Simulation summary

At the MACE-MPA-0 (machine-learned potential) level, Zr2FeIr2CoAl2 (space group P-4m2) shows an elastic constant C44 of 99.71 GPa, a ν_VRH of 0.319, an isotropic aggregate V_P of 5.200 km s⁻¹, a S-wave velocity of the polycrystalline material of 2.681 km s⁻¹ and an elastic-constant Debye temperature T_D of 361.1 K.
According to HISS, TiMnIrGe (space group F4̄3m) has an elastic constant C44 of 165.1 GPa, a ν_VRH of 0.249, an isotropic aggregate V_P of 6.255 km s⁻¹, a S-wave velocity of the polycrystalline material of 3.614 km s⁻¹ and an elastic-constant Debye temperature T_D of 506.6 K.